Computed values

Within RPBE, cubic FeAl (iron monoaluminide) (space group Pm-3m) (under uniaxial tension along [110], all other stress components relaxed) (remark: past the first instability in r2SCAN) is found to have a σ_true at 22.5% tensile strain of 32.6 GPa, a σ_true at 25% tensile strain of 33.1 GPa, a σ_true at 27.5% tensile strain of 33.2 GPa, a σ_true at 30% tensile strain of 32.9 GPa and a σ_true at 32.5% tensile strain of 32.3 GPa.
The band of the symmetric N-H stretch of NH2 bonded to Hf and Si (one mode per cell) at the reacting site after the step N-H* + Hf(NEtMe)4 → N-Hf(NEtMe)3* + HNEtMe on Si(100)-2×1 saturated with one NH2 and one H per dimer (NH2 groups aligned on one side of the row) (1.2 nm² surface cell) was studied in r2SCAN+rVV10 (remark: the product may have lower forms), where its bond length averaged over the stretching bonds equals 1.021 Å and its interatomic force constant along the bond axis, from the Cartesian Hessian equals 38.7 eV/Å².
Within LDA on PBEsol geometries, Ti60Al15O25 (amorphous) (melt-and-quench method) (remark: a learned potential made the glass) is found to have a DOS(EF) of 0.79 states/(eV atom).
Within HSE06 hybrid DFT, an N dangling bond (backed by two Si) with S in place of the N near the interface of Si3N4 on Si(001) (0.4 Å into the amorphous Si3N4 from interface 1) (remark: one site in one model; its depth differs with its charge) is found to have a spin-only total magnetic moment of the supercell, charge state +2 of 0.00 Bohr magnetons, a S–N bond length, the shortest bond of the S atom, in charge state +2 of 1.788 Å and an IAO charge of the S atom, charge state +2 of 0.05 e.
Within r2SCAN on HSE06 geometries, Hg on Al's site in α-Al2O3 (space group R-3c) (charge 0, spin 1/2, about C1 symmetry, nucleus: O with 3 Al at 1.80 to 1.92 Å and 1 Hg at 2.09 Å, 2.83 Å from the atom with the most spin) (remark: in a test radical the isotropic part was over 25% off the all-electron value) is found to have a ¹⁷O hyperfine coupling (Axx + Ayy + Azz)/3 of -4.00 MHz and an anisotropic ¹⁷O hyperfine coupling constant b (A∥ = a + 2b) of -7.38 MHz.
The etch step CHF3(g) → CHF2 (on 1 As) + F (on 1 Ga) (CHF3 breaking its C-F bond) on bare GaAs(110) (1.35 nm² cell) was studied in RPBE//r2SCAN+rVV10 (remark: not checked against measurements), where its binding energy of the reactant to the surface (negative if bound) equals 0.10 eV and its E(product) − E(separated reactants) equals -0.06 eV.
Within DD-PBE0 on HSE06 geometries, a vanadium atom occupying a Si lattice site paired with a missing Si atom in 4H-silicon carbide (space group P6_3mc) (4H polytype, charge -2, spin 1/2, on the hexagonal site of Si and the quasi-cubic site of Si, about C1 symmetry, nucleus: Si with 4 C at 1.83 to 1.91 Å, 1.83 Å from the atom with the most spin, the higher in isotropic coupling's size of 2 such) (remark: the ground state is unsure; the isotropic part lacks core polarization) is found to have a ²⁹Si isotropic hyperfine coupling constant of 26.4 MHz and a ²⁹Si anisotropic HFCC A_aniso (A∥ = A_iso + 2A_aniso) of 0.92 MHz.
Ta on Hf's site next to a vacancy of Zr in HfZrO4 (space group Pc) (an ordered alloy, in its lowest form at each charge) was studied in r2SCAN meta-GGA (remark: not checked against measurements), where its trace of the relaxation volume tensor for q = -4, EF at the VBM equals 8.5 Å3 and its relaxation volume in charge state -4 with the Fermi level at the conduction band minimum equals 0.2 Å3.
A surface Ga atom (bonded to 4 O; 0.7 Å below the adsorbate-free surface's top heavy atom) beside reacted AsH3 (split into AsH2 (on Ga) and H (on O)) on β-Ga2O3 (010) surface without adsorbates (adsorbate coverage of 0.73 per nm²) was studied in r2SCAN ΔSCF on r2SCAN+rVV10 geometries (remark: its lab check passed, but had no case like this; the surface is metastable, as it has a lower form; other products may be lower), where its Ga 2p3/2 binding energy shift relative to the substrate peak equals 0.95 eV, its initial-state term of ΔEB(Ga 2p3/2) relative to the substrate line equals 0.95 eV and its relaxation contribution to the Ga 2p3/2 chemical shift with respect to the substrate peak equals 0.00 eV.
Within r2SCAN on PBEsol geometries, indium replacing tantalum at the pure screw (1/2)⟨111⟩ dislocation in cubic Ta (tantalum) (space group Im-3m) (b = 1/2⟨111⟩, line direction ⟨111⟩, defect spacing of 8.5 Å along the line) (remark: this method missed its lab check) is found to have a binding energy to the dislocation (positive = attractive) of 0.04 eV.
Ni migration by the vacancy mechanism in NiSi2 (space group Fm-3m) (self-diffusion) was studied in r2SCAN meta-GGA (remark: not checked against measurements; activation energies built on it missed their lab check), where its barrier to long-range 3D migration equals 3.46 eV.
Within PBEsol on r2SCAN geometries, an extra Ni atom in fluorosilicate glass (SiOF) with 7% F (charge +2, Fermi level at the gap centre, ⟨lowest-energy site⟩ averaged over the simulation cells) (remark: not checked against measurements; the glass is a bond-switching model) is found to have a solution energy referenced to bulk Ni of 5.37 eV and a formation energy with μ_Ni set to the energy of an isolated Ni atom of -0.09 eV.
SiH2CH3 adsorbed on Ru/Si-terminated CsCl-type RuSi(110) precovered with 7.2 Cl per nm² (0.97 nm² cell) was studied in rev-vdW-DF2 (remark: this method missed its lab check on clean surfaces; the surface itself rearranges), where its formation energy relative to CH4(g), SiH4(g) and H2(g) equals -0.62 eV and its change in adsorption energy relative to the clean surface (positive = weaker binding) equals 0.55 eV.
Within rev-vdW-DF2, a layer of adsorbed methylcyclopentadienyl on Rh(100) (supercell area of 1.16 nm²) (remark: not checked against measurements) is found to have an integral formation energy per adsorbate at 0.9 nm⁻², CH4(g)/H2(g) references of 3.59 eV, an integral formation energy per adsorbate at 1.7 nm⁻², CH4(g)/H2(g) references of 3.65 eV, an integral formation energy per adsorbate at 2.6 nm⁻², CH4(g)/H2(g) references of 3.88 eV and an integral formation energy per adsorbate at 3.4 nm⁻², CH4(g)/H2(g) references of 4.27 eV.
Within r2SCAN ΔSCF on HSE06 geometries, an O atom (bonded to 2 Si at 1.63 to 1.64 Å with an angle of 135°; 2.8 Å from the defect's centre; 4.4 Å into the amorphous Si4O5N2 from the other interface) at an O vacancy (charge 0; 4.2 Å into the amorphous Si4O5N2 from the interface) in a stack of Si4O5N2/Si(001) (remark: atoms' shifts narrowly missed their lab check; one small model of the interface) is found to have an O 1s XPS peak shift toward higher binding energy from the average position inside the amorphous Si4O5N2 before the defect is introduced of -0.35 eV.
The band of the antisymmetric N-C stretch of CH3 bonded to N (mixed with the rock of CH3 bonded to N; the lower in wavenumber of 2 such; one mode per cell) at the reacting site after the step Hf(NMe2)4 → Hf(NMe2)3* + NMe2* on bare Al(111) surface (1.1 nm² surface cell) was studied in r2SCAN+rVV10 (remark: not checked against measurements; the product may have lower forms), where its IR band intensity per simulation cell (electric field along the surface normal) equals 0.0 km/mol.